compound & symmetry & system & method & remark & result \\
\hline
CsErSe3Zn & Cmcm & Er-site Mg & r2SCAN+rVV10 with HSE06 band edges & further charges may be stable & luminescence band width at 300 K for capture of an electron by the defect with charge 0 0.52 eV \\
ilmenite-type MgO3Si & - & H in an interstitial position & r2SCAN with HSE06 band edges & - & emission bandwidth at 300 K for hole capture by a center of charge -1 1.20 eV \\
CsSbF6 & R-3 & interstitial F & r2SCAN with HSE06 band edges & - & luminescence band width at 300 K for capture of an electron by the defect with charge 0 0.82 eV \\
ordered Mg0.25Zn0.75O & Cm & O-site N, site 2a at 0.31 0 0.3 & r2SCAN with HSE06 band edges & - & emission bandwidth at 300 K for hole capture by a center of charge -1 0.43 eV \\